First-principles data

EtSH adsorbed on bare tetragonal SrTiO3(001), TiO2-ended (coverage 0.83 per nm², intact) was studied in r²SCAN+rVV10 (remark: the real surface's reconstruction is left out), where its shortest bond from adsorbate S to surface Ti equals 2.66 Å and its largest change in S-C bond length on adsorption equals 0.012 Å.

Within r²SCAN+rVV10, EtSH adsorbed on fluorinated anatase TiO2(001), with 4.7 terminal F per nm² (coverage 0.78 per nm², intact) (remark: the real surface's reconstruction is left out) is found to have a shortest bond from adsorbate S to surface Ti of 2.60 Å and a largest change in S-C bond length on adsorption of 0.014 Å.